| crystal | space group | case | theory | result |
|---|---|---|---|---|
| rhombohedral TiCu4Te4 | R3m | - | r2SCAN meta-GGA | magnetic moment per atom 0.00 μB per atom |
| tetragonal Sc2Y2Ge2O | I4/mmm | non-spin-polarized | r2SCAN meta-GGA | modulus of rigidity 60.4 GPa; E 150 GPa |
| Ba3PtO4 | I4/mmm | - | r²SCAN+rVV10 | magnetic moment per atom 0.00 μB per atom |
| Mg2Ni3Si | R-3m | (01-15) surface, no spin | r²SCAN+rVV10 | WF 4.20 eV |
| tetragonal InAuBa2O4 | P4/mmm | (110) slab | band alignment in G0W0 (on r²SCAN's bands) | G₀W₀ ionization energy (IE) of the lowest-energy facet 6.02 eV; depth of the G0W0 conduction band minimum below the vacuum level at the most stable surface 2.79 eV |
| cubic Al31InN32 | P-43m | - | r2SCAN meta-GGA | magnetic moment per atom 0.00 μB per atom |
| orthorhombic NbTiB2 | Amm2 | - | r2SCAN meta-GGA | formation energy per atom -0.88 eV per atom |
| monoclinic Sn2MnY | C2/m | - | r2SCAN meta-GGA | modulus of rigidity 14 GPa; E 40 GPa |